compound; symmetry; theory; remark; result
SmTb(PO4)2; I-4m2; r2SCAN; 4f levels left out; "E_hull 2 meV/atom; density 5.59 g/cc"
RaH2Br4; Fdd2; r²SCAN+rVV10; -; "first-neighbor distance r(H–Br) 1.54 angstrom; first-neighbor distance r(Ra–Br) 3.31 angstrom"